First-principles data

| Compound | Symmetry | Theory | Result |
|---|---|---|---|
| Pd8Ge2As | C2/m | r2SCAN | abs. cross section per particle volume (small sphere in water, 400–700 nm) 18 μm²/μm³; abs. cross section per particle volume (small sphere in water, 700–1350 nm) 6.0 μm²/μm³ |
| BaAg2TiF8 | P2/m | r2SCAN | Ag 4d electron count per atom (filled states) 9.9; barycentre of the filled part of the Ag 4d band referenced to the valence band edge Ev -1.06 eV; Ba 5p electron count per atom (filled states) 5.9; barycentre of the filled part of the Ba 5p band referenced to the valence band edge Ev -10.93 eV; Ti 3d electron count per atom (filled states) 1.7; barycentre of the filled part of the Ti 3d band referenced to the valence band edge Ev -5.65 eV |
| Ac2BiN | P4/nmm | r2SCAN+rVV10 | average QTAIM atomic volume of Ac 26.7 Å3; average QTAIM atomic volume of Bi 52.4 Å3; average QTAIM atomic volume of N 16.6 Å3 |
| Ba4Bi5As2 | #10 | r2SCAN+rVV10 | elastic tensor component C11 56.2 GPa; elastic tensor component C12 28.1 GPa; elastic tensor component C13 34.0 GPa; elastic tensor component C22 60.0 GPa; elastic tensor component C23 24.2 GPa; elastic tensor component C33 67.4 GPa |
| titanium nitrate | #14 | r2SCAN+rVV10 shifted to the HSE06 gap | long-wavelength refractive index 1.77; ion-clamped dielectric constant 3.12; 589 nm refractive index 1.81; zero-frequency electronic birefringence Δn(0) 0.034; double refraction for 589 nm light 0.038; Abbe value 27 |
| Ca3Pt2Ga3 | #63 | r2SCAN | abs. cross section per particle volume (small sphere in water, 400–700 nm) 26 μm²/μm³; abs. cross section per particle volume (small sphere in water, 700–1350 nm) 6.1 μm²/μm³ |
| EuNiB3O7 | #67 | HSE06 | computed electronic band gap 0.89 eV |
| HfVZn4 | #216 | r2SCAN | ⟨q_Bader⟩(Hf) 1.33 e; ⟨q_Bader⟩(V) 0.65 e; ⟨q_Bader⟩(Zn) -0.49 e |
| ZnGaAlTeSe3 | #1 | r2SCAN+rVV10 | n-type DOS effective mass 0.28 mₑ; effective density of states in the conduction band at 300 K 3.8e+18 cm^-3; energy separation between the two lowest conduction bands 0.41 eV; hole eff. mass 0.57 mₑ; density of states effective mass of holes 1.1 mₑ; valence band effective density of states Nv at 300 K 3.1e+19 cm^-3 |
| Sr2Pt4SnAs3 | P-4m2 | r2SCAN | width of the hyperbolic frequency range 0.00 eV; ⟨ε2^inter⟩ (800–2500 nm) 28 |
| ScHfZr4Si4 | #83 | r2SCAN | net magnetization 0.12 μB/atom |
| La5NiRe3O16 | #2 | r2SCAN+U | B/G 2.48; longitudinal wave velocity 5.40 km s⁻¹; transverse sound velocity 2.77 km s⁻¹; mean acoustic wave velocity 3.10 km s⁻¹; Debye temperature (ΘD) 394 K; minimum lattice thermal conductivity κ_min 1.1 W/m-K |
| Y3Pt5Si | #74 | r2SCAN | Y 4d electron count per atom (filled states) 2.0; occupied Y 4d band centre relative to EF -2.94 eV; Pt 5d electron count per atom (filled states) 9.0; occupied Pt 5d band centre relative to EF -3.45 eV; Si 3p electron count per atom (filled states) 2.9; occupied Si 3p band centre relative to EF -4.63 eV |
| Sr2YbIrO6 | #14 | r2SCAN | computed SOC-corrected band gap 0.00 eV |
| Ce2O2BrCl | #99 | r2SCAN+U | cell volume per atom 20.2 A^3/atom |
| ScZrCu4Al2 | #123 | r2SCAN | real part ε1 of the complex permittivity for 633 nm light -0.15; imaginary part of the dielectric function at 633 nm 15 |